First-principles data

Mg<sub>6</sub>Pd (Cmcm), (111) surface plane, outermost layer Mg, subsurface Mg and Mg; r²SCAN; surface relaxation Δz of the outer Mg atoms (relative to the slab center, outward positive): -0.17 Å